Computed values

Compound & Space group & Functional & Static dielectric constant κ \\
\hline
BSbO$_{4}$ & I4$_{1}$/amd, No. 141 & r2SCAN+D3(BJ) & 12 \\